With MACE-MPA-0+D3(BJ) (machine-learned potential), we obtain for a bromine substitutional on oxygen in rhombohedral NbLiO3 (space group R3c) (1-in-24 replacement) a substitution energy of 2.9 eV. With r²SCAN, we obtain for a chlorine substitutional on sulfur (site 4 of 4) in SnPb6S7 (space group Immm) (1-in-14 replacement) (remark: doubtful) a substitution energy of -0.1 eV. With GGA-PBEsol, we obtain for C substituting for N (next to 1 Hf, 4 Nb and 1 Ti) in HfTi2NbN4 (space group P4mm) (1 in 16) (remark: doubtful) a substitution energy of 1.2 eV. Calculations on a chlorine substitutional on boron in Rh3YB2 (space group P6/mmm) (1-in-12 replacement) with GGA-PBEsol yield a substitution energy of 2.0 eV. With PET-OMat-S (machine-learned potential), we obtain for a silver substitutional on aluminum in AlV2C MAX phase (space group P63/mmc) (1-in-8 replacement) a substitution energy of 1.3 eV. Calculations on Pb substituting for In (site 1 of 2) in In2GaAl3P6 (space group P3m1) (1 in 6) with GGA-PBEsol yield a substitution energy of 1.6 eV. With MACE-MPA-0 (machine-learned potential), we obtain for a phosphorus substitutional on selenium (5-fold site) in CuLuSrSe3 (space group Cmcm) (1-in-18 replacement) a substitution energy of 1.2 eV. Calculations on Zr substituting for Y in YPdGe2 (space group P21/m) (1 in 8) with N12 (remark: doubtful: it includes the strain energy of another functional's geometry) yield a substitution energy of 0.8 eV. With r²SCAN, we obtain for substitutional zirconium in rhombohedral Sb (space group R-3m) (1-in-54 replacement) a substitution energy of 0.4 eV. Calculations on a niobium substitutional on tantalum in TaHfN (space group P4/nmm) (1-in-8 replacement) with HSE (remark: doubtful: it includes the strain energy of another functional's geometry) yield a substitution energy of 0.0 eV. With HSE, we obtain for a sodium substitutional on platinum in 1T-PtSe2 (space group P-3m1) (1-in-18 replacement) (remark: doubtful: it includes the strain energy of another functional's geometry) a substitution energy of 2.0 eV. Calculations on Ge substituting for Sn in MgTl2SnS4 (space group I-42m) (1 in 4) with r²SCAN yield a substitution energy of 0.1 eV. Calculations on a gold substitutional on copper in Al3CuTi2 (space group P3m1) (1-in-4 replacement) with PET-MAD-S 1.6 (machine-learned potential) yield a substitution energy of -0.7 eV. Calculations on a magnesium substitutional on indium (11-fold site) in In5PdCa (space group P4/mmm) (1-in-20 replacement) with r²SCAN yield a substitution energy of -0.1 eV. Calculations on a phosphorus substitutional on carbon (next to 3 Hf and 3 Ti) in Ti2WHfC4 (space group R-3m) (1-in-16 replacement) with HSE (remark: doubtful: it includes the strain energy of another functional's geometry) yield a substitution energy of 1.1 eV. With HSE, we obtain for a germanium substitutional on aluminum (site 1 of 2) in Al2NiRh (space group P4/mmm) (1-in-12 replacement) (remark: doubtful: it includes the strain energy of another functional's geometry) a substitution energy of 1.5 eV.